Simulation summary

crystal & space group & functional & ΔH$_{f}$ [eV per atom] \\
\hline
Mg$_{3}$Y$_{3}$RhAgAu & P-6 & PBEsol & -0.55 \\